Computed values

| Crystal | Symmetry | System | Theory | Result |
|---|---|---|---|---|
| MnFe$_3$ intermetallic | C2/m | - | PW91 | electronic DOS in a window of about ±0.4 eV centered on the Fermi energy 1.144 states/eV per atom; max. atomic spin moment m$_s$ 1.774 Bohr magnetons |
| Cd4ZnHgTe6 | Pm | +1.5% uniaxial strain along [010] | PET-OMat-S (machine-learned potential) | total energy per atom referenced to zero strain 0.951 meV/atom; uniaxial stress (tension positive) 0.572 GPa |